Simulation summary

HSE06 predicts that Al8P5Bi3 [Pm] has a calculated band gap of 0.53 eV.
HSE06 predicts that neutral interstitial oxygen in ordered Hf0.75Ti0.25O2 [P-43m] (24-atom cell) has a calculated maximum gap around the Fermi energy of 4.922 eV and a calculated E_LUMO − E_HOMO of 4.922 eV.